[DFT-LDA] La5Si2Sb (space group Fmmm), Ge substituting for Si, 1 in 8: near-Fermi-level density of states (DOS, window half-width ≈ 0.4 eV) = 1.129 states/eV per atom
[DFT (r2SCAN)] AlBiO4 (space group Cmmm): cell parameter a = 6.471 angstrom, unit-cell parameter b = 6.556 angstrom, cell parameter along the c axis = 3.164 angstrom, density ρ = 7.421 g/cm^3, mean nearest-neighbour distance = 1.943 angstrom, average nearest-neighbor distance around Al (CN = 6) = 1.938 angstrom
[WC] magnesium orthovanadate (space group #64), W incorporated on the Mg sublattice (W_Mg) (site 1 of 2), 1 in 6 (remark: doubtful: differences from other cells or methods may come from unequal k-meshes, smearings or other settings): largest single-site spin moment (m_max) = 1.269 Bohr magnetons
[DFT (r2SCAN)] ZnCrPO5 (space group #2), neutral Li interstitial (Li_i), 32-atom cell, from the pure elements (remark: doubtful): formation energy = -1.05 eV